DFT results

With r2SCAN meta-GGA, we obtain for an O atom (bonded to 3 In and 1 Zn; to 3 In without the defect; 2.91 Å from the defect) at an O vacancy (charge 0; the missing O was bonded to 1 In, 1 Ga and 1 Zn; nearest metals Zn at 2.2 Å, In at 2.2 Å, Ga at 2.6 Å, Zn at 3.2 Å and Zn at 3.3 Å) in low-density amorphous InGaZnO₄ (5.53 g/cm³) (remark: such values missed their lab check; a learned potential made the glass; it may ionize in a larger cell) a quadrupole coupling C_Q of ¹⁷O of 3.18 MHz and a field-gradient asymmetry η of 0.76.